diamond cubic Si (Fd$\bar{3}$m), complex formed by a substitutional B dopant and a vacancy, charge 0, spin 1/2, about Cs symmetry, nucleus: Si with 4 Si at 2.36 Å, 5.9 Å from the atom with the most spin, mean of 2 alike
functional: HSE06
N↑ − N↓ in the atom's Voronoi cell: 0.016 electrons
s-orbital spin population in the atom's PAW sphere: 0.001 electrons
spin-up minus spin-down p occupation in the atom's PAW sphere: 0.006 electrons